We ran r2SCAN on Sn$_3$Hg$_3$La$_2$ [Pmmm] and found that its ρ$_{calc}$ is 9.54 g/cc, its decomposition energy ΔE$_d$ (compound minus competing phases) is 28 meV per atom, its crystal binding energy relative to isolated atoms is 2.92 eV/atom and its N(E$_F$) is 0.51 per eV per atom.
We ran r2SCAN on Os3Sn7 [Im-3m] and found that its ρ$_{calc}$ is 11.10 g/cc, its decomposition energy ΔE$_d$ (compound minus competing phases) is 52 meV per atom, its crystal binding energy relative to isolated atoms is 4.67 eV/atom and its N(E$_F$) is 0.56 per eV per atom.
When GaPt$_2$Mg$_4$Ge [P$\bar{4}$m2] is calculated with r2SCAN, the ρ$_{calc}$ is 8.00 g/cc, the decomposition energy ΔE$_d$ (compound minus competing phases) is 178 meV per atom, the crystal binding energy relative to isolated atoms is 3.61 eV/atom and the N(E$_F$) is 0.18 per eV per atom.
When AlZr$_2$N [P6$_3$/mmc] is calculated with r2SCAN, the ρ$_{calc}$ is 5.66 g/cc, the decomposition energy ΔE$_d$ (compound minus competing phases) is 58 meV per atom, the crystal binding energy relative to isolated atoms is 6.14 eV/atom and the N(E$_F$) is 0.37 per eV per atom.
We ran r2SCAN on chalcopyrite SnMgAs$_2$ [I$\bar{4}$2d] and found that its ρ$_{calc}$ is 4.40 g/cc, its decomposition energy ΔE$_d$ (compound minus competing phases) is -41 meV per atom and its crystal binding energy relative to isolated atoms is 3.08 eV/atom.
When Cu$_2$YO$_4$ [C2/c] is calculated with r2SCAN+U, the ρ$_{calc}$ is 6.11 g/cc and the decomposition energy ΔE$_d$ (compound minus competing phases) is -43 meV per atom.
When YPtBi [F-43m] is calculated with r2SCAN, the ρ$_{calc}$ is 10.87 g/cc, the decomposition energy ΔE$_d$ (compound minus competing phases) is -173 meV per atom, the crystal binding energy relative to isolated atoms is 5.20 eV/atom and the N(E$_F$) is 0.01 per eV per atom.
When ReOs3Si4 [R3] is calculated with r2SCAN, the ρ$_{calc}$ is 13.44 g/cc, the decomposition energy ΔE$_d$ (compound minus competing phases) is 42 meV per atom, the crystal binding energy relative to isolated atoms is 6.67 eV/atom and the N(E$_F$) is 0.45 per eV per atom.